First-principles data

formula, space group, method, hole mass (harmonic mean over directions) [m_e]
ordered AlP0.6As0.2Sb0.2, "R3m, No. 160", mTASK, 0.300